First-principles data

crystal  symmetry  system  method  result
tetragonal MgSi2  P42/mnm  -  rev-vdW-DF2  density of states within about 0.2 eV of the Fermi level 0.439 states/eV per atom
orthorhombic Ir6Zn3Al2Ga  Cmmm  -  PBEsol  density of states within about 0.4 eV of the Fermi level 0.296 states/eV per atom
tetragonal InPb2  I4/mmm  -  r²SCAN  lowest optical phonon at the zone centre (negative if imaginary) 11.74 cm⁻¹
monoclinic C6H3Cl3  C2/c  under 1 GPa  r²SCAN+D3(BJ)  volume 13.3 Å³ per atom